First-principles data

Within r2SCAN, an O atom (bonded to 4 Zn; 3.66 Å from the defect) at interstitial H (charge +1; as a hydroxyl; nearest metals In at 2.6 Å, In at 2.7 Å, In at 3.0 Å, In at 3.1 Å and In at 3.1 Å) in amorphous indium zinc oxide with an atomic In:Zn ratio of 2:1 (remark: not checked against measurements; a learned potential made the glass; includes a lasting rearrangement of the glass; without the cell's charged background, about 0.2 eV higher per unit of positive charge; with the core hole its sign may differ) is found to have an initial-state O 1s binding-energy shift (relative to its element's mean in the defect-free film) of -0.04 eV and an initial-state O 1s binding-energy shift (relative to the same atom without the defect) of -0.02 eV.

Within r2SCAN, an O atom (bonded to 1 Ga and 3 Zn; 3.12 Å from the defect) at an O vacancy (charge 0; the missing O was bonded to 1 In, 1 Ga and 2 Zn; nearest metals Zn at 1.6 Å, Zn at 1.7 Å, In at 2.2 Å, Ga at 2.4 Å and Zn at 2.8 Å) in amorphous InGaZnO_x (In/Ga/Zn molar ratio 1/3/6) (remark: not checked against measurements; a learned potential made the glass; with the core hole its sign may differ) is found to have an initial-state O 1s binding-energy shift (relative to its element's mean in the defect-free film) of 0.27 eV and an initial-state O 1s binding-energy shift (relative to the same atom without the defect) of -0.04 eV.

An O atom (bonded to 2 In and 1 Ga; 3.78 Å from the defect) at an O vacancy holding two H (charge 0; as two H on metals; the missing O was bonded to 2 In and 2 Zn; nearest metals Zn at 1.8 Å, In at 2.2 Å, In at 2.4 Å, Zn at 2.6 Å and Ga at 3.3 Å) in amorphous InGaZnO_x (In/Ga/Zn molar ratio 1/1/2) was studied in r2SCAN (remark: not checked against measurements; a learned potential made the glass; with the core hole its sign may differ), where its initial-state O 1s binding-energy shift (relative to its element's mean in the defect-free film) equals 0.09 eV and its initial-state O 1s binding-energy shift (relative to the same atom without the defect) equals 0.08 eV.

Within r2SCAN, an O atom (bonded to 2 Ga and 1 Zn; 3.72 Å from the defect) at interstitial H (charge -1; as a hydroxyl; nearest metals Ga at 2.4 Å, Ga at 2.4 Å, In at 2.8 Å, Ga at 2.9 Å and Ga at 3.0 Å) in amorphous InGaZnO_x (In/Ga/Zn molar ratio 1/2/1) (remark: not checked against measurements; a learned potential made the glass; it may ionize in a larger cell; metals trap two of the electrons, and in HSE06 such forms are almost never as stable as charge +1; includes a lasting rearrangement of the glass; without the cell's charged background, about 0.2 eV higher per unit of positive charge; with the core hole its sign may differ) is found to have an initial-state O 1s binding-energy shift (relative to its element's mean in the defect-free film) of -0.11 eV and an initial-state O 1s binding-energy shift (relative to the same atom without the defect) of 0.23 eV.

Within r2SCAN, an O atom (bonded to 2 Ga and 2 Zn; to 1 In, 1 Ga and 1 Zn without the defect; 2.92 Å from the defect) at an O vacancy (charge +2; the missing O was bonded to 1 Ga and 2 Zn; nearest metals Zn at 2.0 Å, Ga at 2.4 Å, Zn at 2.7 Å, Zn at 2.8 Å and Ga at 3.3 Å) in amorphous InGaZnO_x (In/Ga/Zn molar ratio 2/1/3) (remark: not checked against measurements; a learned potential made the glass; includes a lasting rearrangement of the glass; without the cell's charged background, about 0.2 eV higher per unit of positive charge; with the core hole its sign may differ) is found to have an initial-state O 1s binding-energy shift (relative to its element's mean in the defect-free film) of 0.47 eV and an initial-state O 1s binding-energy shift (relative to the same atom without the defect) of 0.69 eV.

An O atom (bonded to 1 In and 2 Ga; 2.75 Å from the defect) at an O vacancy holding one H (charge -1; as H on metal; the missing O was bonded to 2 In, 1 Ga and 1 Zn; nearest metals In at 1.7 Å, Zn at 2.2 Å, Ga at 2.3 Å, In at 3.1 Å and Ga at 3.4 Å) in amorphous InGaZnO_x (In/Ga/Zn molar ratio 2/3/1) was studied in r2SCAN (remark: not checked against measurements; a learned potential made the glass; it may ionize in a larger cell; metals trap two of the electrons, and in HSE06 such forms are almost never as stable as charge +1; without the cell's charged background, about 0.2 eV higher per unit of positive charge; with the core hole its sign may differ), where its initial-state O 1s binding-energy shift (relative to its element's mean in the defect-free film) equals -0.19 eV and its initial-state O 1s binding-energy shift (relative to the same atom without the defect) equals 0.33 eV.

An O atom (bonded to 3 Ga; 3.62 Å from the defect) at interstitial H (charge -1; as a hydroxyl; nearest metals Ga at 2.4 Å, Ga at 2.5 Å, Ga at 2.7 Å, Ga at 3.3 Å and Ga at 3.3 Å) in a-Ga2O3 was studied in r2SCAN (remark: not checked against measurements; a learned potential made the glass; metals trap two of the electrons; includes a lasting rearrangement of the glass; without the cell's charged background, about 0.2 eV higher per unit of positive charge; with the core hole its sign may differ), where its initial-state O 1s binding-energy shift (relative to its element's mean in the defect-free film) equals -0.24 eV and its initial-state O 1s binding-energy shift (relative to the same atom without the defect) equals -0.68 eV.

Within r2SCAN, an O atom (bonded to 3 Ga; 2.93 Å from the defect) at an O vacancy (charge +2; the missing O was bonded to 3 Ga; nearest metals Ga at 1.9 Å, Ga at 1.9 Å, Ga at 2.1 Å, Ga at 3.2 Å and Zn at 3.5 Å) in amorphous gallium zinc oxide with an atomic Ga:Zn ratio of 2:1 (remark: not checked against measurements; a learned potential made the glass; includes a lasting rearrangement of the glass; without the cell's charged background, about 0.2 eV higher per unit of positive charge; with the core hole its sign may differ) is found to have an initial-state O 1s binding-energy shift (relative to its element's mean in the defect-free film) of 0.69 eV and an initial-state O 1s binding-energy shift (relative to the same atom without the defect) of -0.05 eV.